crystal; symmetry; case; method; formation energy from the elements [eV per atom]; measured
KBaScH6; P-6m2, #187; spin polarization neglected; r2SCAN; -0.49; -
LaMgBeH7; P41, #76; -; r2SCAN; -0.33; -
Ca3MoP3; R-3, #148; -; r2SCAN; -1.07; -
Lu2Hf2BS3; P63/mmc, #194; -; PBE; -1.45; -
K2LiAuO2; P4/mmm, #123; -; r2SCAN+rVV10; -1.24; -
SrCuN; I4/mmm, #139; -; r2SCAN; -0.54; -
VOCl2; Imm2, #44; -; r2SCAN+rVV10; -1.99; VOCl2 (Immm): formation enthalpy = -165 kcal/mol, or -1.79 eV/atom (298 K)
CrClF; Pmmn; -; r2SCAN+rVV10; -1.96; -
K2Ni3O4; Fddd; -; r2SCAN+rVV10; -1.27; -
Cs2ZrAs2; Ibam, #72; -; r2SCAN+rVV10; -0.89; -
K5NaP2; P3m1, #156; -; r2SCAN+rVV10; -0.35; -
CuGa2Se3Cl; Cm, #8; -; r2SCAN+rVV10; -0.73; -